Crystal & Space group & Functional & Remark & Result \\
\hline
rhombohedral Ni$_{3}$Mg$_{5}$O$_{8}$ & R-3m & r2SCAN+U & - & magnesium phonon band centre 349 cm⁻¹; nickel phonon band centre 230 cm⁻¹; oxygen phonon band centre 443 cm⁻¹ \\
cubic Mg$_{4}$P$_{6}$N$_{12}$Se & I-43m & r2SCAN & signs depend on the cell's orientation & electronic contribution to the Pockels coefficient r$_{41}$ -0.76 pm/V \\
rhombohedral IrScBa$_{3}$O$_{6}$ & R-3c & r2SCAN & - & rms thermal displacement of Ba atoms parallel to c at 298 K 0.080 Å; u$_{rms}$,⊥c(Ba, 298 K) 0.076 Å; rms thermal displacement of Sc atoms parallel to c at 298 K 0.067 Å; u$_{rms}$,⊥c(Sc, 298 K) 0.065 Å; rms thermal displacement of Ir atoms parallel to c at 298 K 0.054 Å; u$_{rms}$,⊥c(Ir, 298 K) 0.059 Å \\
Eu(SO4)(OH) & P21/c & r2SCAN and HSE06 & - & highest LO frequency of the IR-active modes 3679 cm⁻¹ \\